Computed values

formula & case & method & remark & smallest of the three pseudocubic lattice parameters [Å] & intermediate edge length of the pseudocubic cell [Å] & largest pseudocubic lattice parameter [Å] \\
\hline
Ce-doped tetragonal Hf$_{0.5}$Zr$_{0.5}$O$_2$ (P42/nmc) with 6.25% of the cation sites substituted & clamped to the polar phase's (111) plane at -1% biaxial strain, in its own lowest orientation, one quasi-random Hf15Zr15Ce2O64 cell & r²SCAN+rVV10 & not checked against measurements & 5.074 & 5.081 & 5.209 \\